Q: What does PET-OMat-S (machine-learned potential) give for the Os-Au compound Os4Au5 in I4/mmm?
A: The shear modulus (Hill average) is 61.98 GPa, the Young's modulus (Hill average) is 168.8 GPa, the elastic constant C11 is 254.6 GPa, the elastic constant C12 is 151.2 GPa, the elastic constant C13 is 182.3 GPa and the elastic constant C33 is 318.4 GPa.

Q: What does PET-OMat-S (machine-learned potential) give for Mo3Cr2 in P4/mmm?
A: The shear modulus (Hill average) is 103.8 GPa, the Young's modulus (Hill average) is 271.6 GPa, the elastic constant C11 is 418.9 GPa, the elastic constant C12 is 140.0 GPa, the elastic constant C13 is 144.4 GPa and the elastic constant C33 is 422.4 GPa.

Task: estimate the MACE-MPA-0 (machine-learned potential) result for C4MoSi2Ta in P3m1.
Answer: shear modulus (Hill average) 69.78 GPa, Young's modulus (Hill average) 184.0 GPa, elastic constant C11 290.8 GPa, elastic constant C12 94.06 GPa, elastic constant C13 128.1 GPa and elastic constant C33 240.1 GPa

Task: estimate the DFT-PBEsol result for AsLa3S3 in P21/m.
Answer: shear modulus (Hill average) 27.39 GPa, Young's modulus (Hill average) 71.92 GPa, Poisson's ratio (Hill average) 0.313, longitudinal speed of sound in a polycrystal 4.492 km/s and transverse speed of sound in a polycrystal 2.344 km/s

Q: What does PET-OMat-S (machine-learned potential) give for manganese sulfide (MnS) in Fm-3m (remark: not the ground state)?
A: The shear modulus (Hill average) is 51.71 GPa, the Young's modulus (Hill average) is 121.3 GPa, the elastic constant C11 is 148.2 GPa, the elastic constant C12 is 18.56 GPa, the elastic constant C44 is 44.45 GPa and the Poisson's ratio (Hill average) is 0.173.
As measured, it has a C11 of 143 GPa (NaCl structure), a C12 of 74 GPa (NaCl structure) and a C44 of 52 GPa (NaCl structure).

Task: estimate the PET-OMat-S (machine-learned potential) result for BFe6Si2 in P-62m.
Answer: shear modulus (Hill average) 85.33 GPa, Young's modulus (Hill average) 222.4 GPa, elastic constant C11 304.0 GPa, elastic constant C12 164.7 GPa, elastic constant C13 135.9 GPa and elastic constant C33 238.6 GPa

Task: estimate the PET-OMAD-S (machine-learned potential) result for the Ag-Zn-Ga compound Ag6ZnGa in P-6m2.
Answer: shear modulus (Hill average) 29.26 GPa, Young's modulus (Hill average) 80.60 GPa, elastic constant C11 154.4 GPa, elastic constant C12 94.55 GPa, elastic constant C13 79.61 GPa and elastic constant C33 170.3 GPa

Q: What does MACE-MPA-0 (machine-learned potential) give for S2Te5Zn7 in R3m?
A: The shear modulus (Hill average) is 20.63 GPa, the Young's modulus (Hill average) is 53.84 GPa, the elastic constant C11 is 77.39 GPa, the elastic constant C12 is 32.87 GPa, the elastic constant C13 is 24.95 GPa and the elastic constant C33 is 94.63 GPa.

Task: estimate the MACE-MPA-0 (machine-learned potential) result for the Ca-Ni-Al compound Ca4Ni4Al in C2/m.
Answer: shear modulus (Hill average) 29.08 GPa, Young's modulus (Hill average) 72.52 GPa, Poisson's ratio (Hill average) 0.247, longitudinal speed of sound in a polycrystal 4.821 km/s, transverse speed of sound in a polycrystal 2.795 km/s and elastic Debye temperature 335.2 K

Task: estimate the PET-OMat-S (machine-learned potential) result for the Mn-Pt-Pd-Ni compound Mn3PtPdNi7 in Fmmm.
Answer: shear modulus (Hill average) 88.30 GPa, Young's modulus (Hill average) 225.2 GPa, Poisson's ratio (Hill average) 0.275, longitudinal speed of sound in a polycrystal 5.334 km/s, transverse speed of sound in a polycrystal 2.971 km/s and elastic Debye temperature 428.6 K

Task: estimate the DFT (r2SCAN) result for UAs in Pm-3m (remark: doubtful).
Answer: shear modulus (Hill average) 38.98 GPa, Young's modulus (Hill average) 104.0 GPa, elastic constant C11 194.1 GPa, elastic constant C12 59.33 GPa, elastic constant C44 26.56 GPa and Poisson's ratio (Hill average) 0.334

Task: estimate the MACE-MPA-0 (machine-learned potential) result for the Hf-W-Cr-Mo compound Hf2WCr2Mo in C2/m.
Answer: shear modulus (Hill average) 74.19 GPa, Young's modulus (Hill average) 198.4 GPa, Poisson's ratio (Hill average) 0.337, longitudinal speed of sound in a polycrystal 4.943 km/s, transverse speed of sound in a polycrystal 2.450 km/s and elastic Debye temperature 321.0 K

Q: What does PET-OMat-S (machine-learned potential) give for Ba3MnO4 in R-3c?
A: The shear modulus (Hill average) is 28.61 GPa, the Young's modulus (Hill average) is 74.94 GPa, the elastic constant C11 is 113.3 GPa, the elastic constant C12 is 52.48 GPa, the elastic constant C13 is 44.82 GPa and the elastic constant C33 is 86.75 GPa.

Q: What does DFT (r2SCAN) give for the Ta-Cu-Al compound TaCuAl in Imma?
A: The shear modulus (Hill average) is 119.9 GPa, the Young's modulus (Hill average) is 295.6 GPa, the Poisson's ratio (Hill average) is 0.232, the longitudinal speed of sound in a polycrystal is 5.725 km/s, the transverse speed of sound in a polycrystal is 3.380 km/s and the elastic Debye temperature is 459.2 K.

Task: estimate the PET-MAD-S 1.6 (machine-learned potential) result for lithium lutetium hydride (LiLuH4) in I41/a.
Answer: shear modulus (Hill average) 22.88 GPa, Young's modulus (Hill average) 60.14 GPa, elastic constant C11 81.77 GPa, elastic constant C12 31.90 GPa, elastic constant C13 35.82 GPa and elastic constant C33 125.1 GPa

Task: estimate the SevenNet-l3i5+D3(BJ) (machine-learned potential) result for C4H4As8 in P21/c (remark: doubtful: it relaxed to a cell whose proportions differ from the given one's by over 8%).
Answer: shear modulus (Hill average) 8.95 GPa, Young's modulus (Hill average) 23.98 GPa and Poisson's ratio (Hill average) 0.339

Q: What does PET-OMat-S (machine-learned potential) give for As2C2NbV5 in Amm2?
A: The shear modulus (Hill average) is 67.46 GPa, the Young's modulus (Hill average) is 180.0 GPa, the Poisson's ratio (Hill average) is 0.334, the longitudinal speed of sound in a polycrystal is 6.289 km/s, the transverse speed of sound in a polycrystal is 3.138 km/s and the elastic Debye temperature is 450.0 K.

Q: What does PET-OMat-S+D3(BJ) (machine-learned potential) give for the Ti-Pd-Pb compound TiPdPb in F-43m?
A: The shear modulus (Hill average) is 43.78 GPa, the Young's modulus (Hill average) is 117.8 GPa, the elastic constant C11 is 175.2 GPa, the elastic constant C12 is 103.5 GPa, the elastic constant C44 is 50.02 GPa and the Poisson's ratio (Hill average) is 0.346.

Task: estimate the PET-OMat-S (machine-learned potential) result for the Rh-Ni-Al compound Rh4NiAl5 in P4/mmm.
Answer: shear modulus (Hill average) 84.89 GPa, Young's modulus (Hill average) 220.5 GPa, elastic constant C11 266.5 GPa, elastic constant C12 132.2 GPa, elastic constant C13 148.1 GPa and elastic constant C33 252.4 GPa

Q: What does SevenNet-0 (machine-learned potential) give for W5Cr4 in I4/mmm?
A: The shear modulus (Hill average) is 38.21 GPa, the Young's modulus (Hill average) is 109.2 GPa, the elastic constant C11 is 309.2 GPa, the elastic constant C12 is 232.7 GPa, the elastic constant C13 is 226.0 GPa and the elastic constant C33 is 303.0 GPa.

Task: estimate the PET-MAD-S 1.6 (machine-learned potential) result for Hf2GeAs3 in P-4m2.
Answer: shear modulus (Hill average) 61.44 GPa, Young's modulus (Hill average) 153.5 GPa, elastic constant C11 176.8 GPa, elastic constant C12 72.38 GPa, elastic constant C13 53.16 GPa and elastic constant C33 205.6 GPa

Task: estimate the MACE-MPA-0 (machine-learned potential) result for RuAl5 in P-3m1.
Answer: shear modulus (Hill average) 40.34 GPa, Young's modulus (Hill average) 105.5 GPa, elastic constant C11 158.1 GPa, elastic constant C12 60.86 GPa, elastic constant C13 61.27 GPa and elastic constant C33 141.7 GPa

Task: estimate the MACE-MPA-0 (machine-learned potential) result for the Y-Ti-Al compound YTi2Al4 in I4/mmm.
Answer: shear modulus (Hill average) 55.50 GPa, Young's modulus (Hill average) 137.6 GPa, elastic constant C11 148.2 GPa, elastic constant C12 69.44 GPa, elastic constant C13 53.06 GPa and elastic constant C33 145.7 GPa

Q: What does PET-OMat-S (machine-learned potential) give for Ti4AlGa in Cmmm?
A: The shear modulus (Hill average) is 49.05 GPa, the Young's modulus (Hill average) is 129.0 GPa, the Poisson's ratio (Hill average) is 0.315, the longitudinal speed of sound in a polycrystal is 6.143 km/s, the transverse speed of sound in a polycrystal is 3.192 km/s and the elastic Debye temperature is 417.2 K.

Task: estimate the PET-OMat-S (machine-learned potential) result for manganese silver gallium telluride (MnAgGa2Te4) in I-42m.
Answer: shear modulus (Hill average) 11.17 GPa, Young's modulus (Hill average) 30.28 GPa, elastic constant C11 47.28 GPa, elastic constant C12 26.60 GPa, elastic constant C13 30.80 GPa and elastic constant C33 44.20 GPa

Task: estimate the PET-OMat-S (machine-learned potential) result for zirconium niobium gallium carbide (ZrNbGaC) in P3m1 (P3m1 atomic arrangement with 33% mixed pairs).
Answer: shear modulus (Hill average) 90.07 GPa, Young's modulus (Hill average) 223.9 GPa, highest zone-centre vibration of the computed cell 611.8 cm⁻¹, energy relative to the P-6m2 order with 33% unlike pairs -5.578 meV/atom, Poisson's ratio (Hill average) 0.243 and longitudinal speed of sound in a polycrystal 6.164 km/s

Q: What does SevenNet-l3i5 (machine-learned potential) give for titanium nitride (TiN) in P-6m2?
A: The shear modulus (Hill average) is 153.3 GPa, the Young's modulus (Hill average) is 384.7 GPa, the elastic constant C11 is 492.9 GPa, the elastic constant C12 is 163.1 GPa, the elastic constant C13 is 35.76 GPa and the elastic constant C33 is 943.4 GPa.
Experimentally, TiN (Fm-3m) has a Young's modulus of 440 GPa. Experimentally, TiN (cubic, Fm-3m) has a shear modulus of 192 GPa.

Task: estimate the r2SCAN+rVV10 result for PbS in I4/mmm.
Answer: shear modulus (Hill average) 33.05 GPa and Young's modulus (Hill average) 83.91 GPa
Experimentally, PbS (galena, Fm-3m) has a shear modulus of 31.9 GPa (298 K, Voigt-Reuss-Hill average) and a Young's modulus of 83.3 GPa (isotropic mean value for mineral).

Q: What does PET-OMat-S (machine-learned potential) give for the Ce-Mn-Ir compound Ce2MnIr2 in C2/m?
A: The shear modulus (Hill average) is 12.22 GPa, the Young's modulus (Hill average) is 35.23 GPa, the highest zone-centre vibration of the computed cell is 231.2 cm⁻¹, the Poisson's ratio (Hill average) is 0.442, the longitudinal speed of sound in a polycrystal is 3.177 km/s and the transverse speed of sound in a polycrystal is 1.027 km/s.

Q: What does MACE-MPA-0 (machine-learned potential) give for the Hf-Fe-Zn compound Hf4FeZn in P4/mmm?
A: The shear modulus (Hill average) is 47.23 GPa, the Young's modulus (Hill average) is 124.5 GPa, the elastic constant C11 is 187.3 GPa, the elastic constant C12 is 59.07 GPa, the elastic constant C13 is 94.93 GPa and the elastic constant C33 is 156.4 GPa.

Task: estimate the MACE-MPA-0 (machine-learned potential) result for the Ni-Al compound Ni5Al in Pmmn.
Answer: shear modulus (Hill average) 74.29 GPa, Young's modulus (Hill average) 195.9 GPa, Poisson's ratio (Hill average) 0.319, longitudinal speed of sound in a polycrystal 5.930 km/s, transverse speed of sound in a polycrystal 3.059 km/s and elastic Debye temperature 456.2 K

Task: estimate the PET-OMat-S (machine-learned potential) result for Sn3STe2 in Cm.
Answer: shear modulus (Hill average) 15.38 GPa, Young's modulus (Hill average) 39.27 GPa, Poisson's ratio (Hill average) 0.277, longitudinal speed of sound in a polycrystal 2.921 km/s, transverse speed of sound in a polycrystal 1.622 km/s and elastic Debye temperature 172.2 K